Na2YSbS4 (space group P2/m) by r2SCAN meta-GGA -> volume per atom 22.8 Å³ per atom
WIr2Ni (space group P4/mmm) by DFT-LDA -> volume per atom 13.3 Å³ per atom
AlZn3 (space group R-3m) by GGA-PBEsol -> volume per atom 14.8 Å³ per atom
Au3Pd2 (space group Immm) by HSE12 -> volume per atom 16.5 Å³ per atom